crystal; symmetry; theory; electron band mass [m0]
Cu2InRuO6; P-1; r²SCAN; 2.90
K3LuP2; Ibam; r2SCAN+rVV10; 0.42
C9H11Cl2NO2; C2/m; r2SCAN+rVV10; 6.80
Rb2TbTmTe4; P2/m; r2SCAN+rVV10; 0.50